Computed values

Calculations on MgBeGeSiAs4 [I-4] with HSE06 yield an electron effective mass of 0.31 mₑ.

Calculations on triclinic AgCuSrSiSSe3 [No. 1] (on the lattice of SrCuAgGeSSe3) with M08-SO yield a theoretical lowest direct band-gap energy E_dir of 4.189 eV.